DFT results

Rb4KNaAs2 (space group P-6m2) by GGA-PBEsol → density of states within about 0.2 eV of the Fermi energy 0.411 states/eV per atom
monoclinic TaPtS2Se2 (space group P2/m) by HSE06+D3(BJ) → density of states within about 0.2 eV of the Fermi energy 0.322 states/eV per atom
tetragonal NiPdSi (space group P4/nmm) by r²SCAN → density of states within about 0.2 eV of the Fermi energy 0.421 states/eV per atom
W5Mo (space group C2/m), +2.4% biaxial strain in the (100) plane by r²SCAN → density of states within about 0.2 eV of the Fermi energy 0.434 states/eV per atom, strain-induced change in total energy 32.34 meV per atom, mean biaxial stress (tension positive) 13.51 GPa
tetragonal TiW2Al2 (space group P4/mbm) by r²SCAN → density of states within about 0.2 eV of the Fermi energy 0.318 states/eV per atom, Voigt–Reuss–Hill shear modulus 122.6 GPa, VRH Young's modulus 303.5 GPa, second-order elastic constant C11 330.6 GPa, second-order elastic constant C12 114.4 GPa, second-order elastic constant C13 130.8 GPa
WC-type NbN, +4.5% shear, axes [11-20] and [1-100] by LAK → density of states within about 0.2 eV of the Fermi energy 0.056 states/eV per atom, strain-induced change in total energy 13.80 meV per atom, shear stress 8.793 GPa
cubic Ti6IrBi (space group Pm-3) by GGA-PBEsol → density of states within about 0.2 eV of the Fermi energy 1.129 states/eV per atom, Voigt–Reuss–Hill shear modulus 50.91 GPa, VRH Young's modulus 136.8 GPa, second-order elastic constant C11 235.5 GPa, second-order elastic constant C12 101.2 GPa, second-order elastic constant C44 42.25 GPa
cubic Ca8Co (space group Fm-3m), uniaxially strained by -1.5% along [110] by GAM (remark: doubtful) → density of states within about 0.2 eV of the Fermi energy 0.926 states/eV per atom
tetragonal SrMgPd2Hg (space group I-4m2) by r²SCAN → density of states within about 0.2 eV of the Fermi energy 0.356 states/eV per atom
YGe2 (space group I4/mmm) by optPBE-vdW → density of states within about 0.2 eV of the Fermi energy 0.684 states/eV per atom, mean Fermi speed 4.944 10⁵ m/s, energy relative to the AlB2-type phase 112.4 meV per atom
orthorhombic Ca4NiCo3 (space group Pmm2) by r²SCAN → density of states within about 0.2 eV of the Fermi energy 0.703 states/eV per atom, spin polarization near E_F -38.81 %, maximum spin magnetic moment on a single atom 1.564 Bohr magnetons
monoclinic NbTe2 (space group C2/m), under biaxial strain of -1.5% in the (100) plane by BLYP → density of states within about 0.2 eV of the Fermi energy 0.451 states/eV per atom
Ag2PdSn (space group P3m1) by LAK → density of states within about 0.2 eV of the Fermi energy 0.284 states/eV per atom
monoclinic IrNiCu2 (space group C2/m), under biaxial strain of -2% in the (100) plane by r2SCAN+rVV10 → density of states within about 0.2 eV of the Fermi energy 0.805 states/eV per atom, mean Fermi speed 3.354 10⁵ m/s
rhombohedral Ti3MoNi4 (space group R-3m) by GGA-PBEsol → density of states within about 0.2 eV of the Fermi energy 0.920 states/eV per atom
monoclinic La2Cu2Au3 (space group C2/m) by GGA-PBEsol → density of states within about 0.2 eV of the Fermi energy 0.599 states/eV per atom